Calculations on Mo3S2Se3Te (Cm) with rVV10 yield a bulk modulus B of 50 GPa. With PBEsol, we obtain for orthorhombic Hf2Zr2NbN5 (Imm2) a bulk modulus B of 285 GPa. Calculations on tetragonal Hg2Mo2Ni3Ir (I4mm) with PBEsol yield a bulk modulus B of 198 GPa. Calculations on trigonal LaYCu2Si2 (P-3m1) with PBEsol yield a bulk modulus B of 97 GPa. With EAM (force field), we obtain for monoclinic Ni5Co2Cu4 (Cm) a bulk modulus B of 158 GPa. Calculations on Sr2Ga3 (Cmcm) with MACE-MPA-0 (machine-learned potential) yield a bulk modulus B of 34 GPa. Calculations on La3Pd2Sn4 (C2/m) with PET-OMat-S (machine-learned potential) yield a bulk modulus B of 65 GPa. Calculations on monoclinic CuAlSeTe (Cc) with PBEsol yield a bulk modulus B of 64 GPa.